Calculated properties

| crystal | system | functional | remark | relative energy of the initial state (zero: separated neutral site and H₂ gas molecule) [eV] | transition-state energy relative to the isolated neutral site and gas-phase H₂ [eV] | energy of the final state with respect to the neutral site plus free H₂ [eV] |
|---|---|---|---|---|---|---|
| an O vacancy near the interface of orthorhombic HfO2(100) on amorphous SiO2 | 5.0 Å into the amorphous SiO2 from interface 1, total charge 0, reaction: Si-Si + H2 → Si-H + H-Si | RPBE | one path at one site in one model; may include a change elsewhere in the stack; not checked against measurements | 0.18 | 2.31 | -0.45 |
| regular Si-O bond adjacent to the SiO₂/4H-SiC(112̄0) interface | 0.2 Å into the 4H-SiC from interface 1, total charge 0, reaction: Si-O + H2 → Si-H + H-O | RPBE | one path at one site in one model; not checked against measurements | 0.32 | 3.42 | 2.11 |